Simulation summary

Crystal	Symmetry	Theory	Mean energy for a set of vacant lattice sites [eV]
Al$_{9}$Rh$_{3}$Sc$_{2}$	C2/c, no. 15	r2SCAN meta-GGA	2.18
Mo$_{3}$Sc$_{2}$Si$_{4}$	Pnma, no. 62	r2SCAN meta-GGA	2.18